Calculations on monoclinic Hg2As3I (C2/c, no. 15) with MS2 (remark: doubtful: it includes the strain energy of another functional's geometry) yield an enthalpy of formation of -0.10 eV/atom. Calculations on the orthorhombic NiIrSi2(1 0 0) surface (Pmn21, no. 31) (5.2 Å film) with vdW-DF-C09 (remark: doubtful: it includes the strain energy of another functional's geometry) yield a surface energy per unit area of 2.49 J m⁻². Calculations on ilmenite-type LiAsO3 (R-3) with SevenNet-l3i5 (machine-learned potential) yield an enthalpy of formation of -1.57 eV/atom. Calculations on the rhombohedral ordered Ga0.2Al0.8P0.8As0.2(11-20) surface (R3m, no. 160) (5.8 Å film) with AM05 yield an electron affinity of 4.91 eV.